- ScZr2Te4 (C2/m): r2SCAN+rVV10 interband ε_2 averaged over 800–2500 nm 13
- TaPd12In3 (P4/mmm): r2SCAN interband ε_2 averaged over 800–2500 nm 37
- ordered Hf0.2Ti0.8Mn (P4/mmm): r2SCAN interband ε_2 averaged over 800–2500 nm 39
- MgZr3P4 (P2/c): r2SCAN interband ε_2 averaged over 800–2500 nm 21